Q: What does HSE06+D3(BJ) give for a complex of one oxygen vacancy and 2 hydrogen atoms near the interface of amorphous Al₂O₃ on single-layer WSe₂ (1.7 Å into the amorphous Al2O3 from interface 1) (remark: one site in one model; the passivant doesn't stay bonded at the defect)?
A: The spin-only total magnetic moment of the supercell, charge state +4 is 0.00 Bohr magnetons.